| Formula | Space group | System | Theory | Remark | E_form [eV/atom] | measured |
|---|---|---|---|---|---|---|
| rhombohedral Sc2In3La3O12 | R3 | - | revTPSS | doubtful: it includes the strain energy of another functional's geometry | -2.71 | - |
| Hf5Fe4Al | P4/mmm | - | PET-OMat-S (machine-learned potential) | - | -0.31 | - |
| ZrNbSe4 | P2/m | - | MACE-MPA-0 (machine-learned potential) | doubtful: it includes the strain energy of another functional's geometry | -1.05 | - |
| ZrNiAuAl | P-3m1 | - | DFT-r2SCAN | - | -0.64 | - |
| tetragonal Zn2CdPbSe4 | I-4 | - | r²SCAN+SOC | doubtful: it includes the strain energy of another functional's geometry | -0.65 | - |
| tetragonal ordered SrMg0.5Zn0.5 | P4/mmm | - | DFT-r2SCAN | - | -0.11 | - |
| monoclinic Ag3Rb2KO6 | P2/m | - | SevenNet-l3i5 (machine-learned potential) | - | -0.64 | - |
| orthorhombic ordered MgS0.6Te0.4 | Immm | - | DFT-HSE06 | - | -1.28 | - |
| orthorhombic SrBaGe3 | Cmcm | - | PET-OMAD-S (machine-learned potential) | - | -0.57 | - |
| monoclinic AgNCO | P21/m | two-dimensional crystal, 1 layer | r²SCAN+D4 | doubtful: it includes the strain energy of another functional's geometry | -0.21 | - |
| monoclinic CuSrBaAsO | Pm | - | r²SCAN+rVV10 | - | -1.63 | - |
| monoclinic InNa5S4 | P21/m | - | DFT-r2SCAN | - | -1.24 | - |
| tetragonal CoTi2 | I4/mmm | - | SevenNet-l3i5 (machine-learned potential) | - | -0.37 | - |
| orthorhombic magnesium selenite (MgSeO3) | Pnma | - | DFT-PBEsol | - | -1.73 | MgSeO3 (amorphous): formation enthalpy = -1.8494 eV/atom (298 K) |
| TaNbCSe2 | P3m1 | - | r²SCAN+D3(BJ) | - | -0.93 | - |
| scheelite yttrium niobate | - | - | DFT-HSE06 | - | -3.31 | - |
| SnGeSe4 | P-42c | - | r²SCAN+D3(BJ) | - | -0.34 | - |
| tetragonal Ru2HfSi2 | I4/mmm | - | r²SCAN+SOC | - | -0.78 | - |
| tetragonal Zn4SSePoTe | I-4 | - | PET-MAD-S 1.6 (machine-learned potential) | - | -0.64 | - |
| Ag2ClBr | Fmm2 | - | AM05 | doubtful: it includes the strain energy of another functional's geometry | -0.34 | - |
| orthorhombic CuPd6Fe2 | Fmmm | - | PET-OMat-S (machine-learned potential) | - | -0.12 | - |
| rhombohedral Zn4HgSeTe4 | R3m | - | DFT-PBEsol | - | -0.37 | - |
| tetragonal Ag2BeGeS4 | I-4 | - | DFT-r2SCAN | - | -0.55 | - |
| Ge2SbSe3 | P21/m | - | MACE-MPA-0 (machine-learned potential) | doubtful: it includes the strain energy of another functional's geometry | -0.13 | - |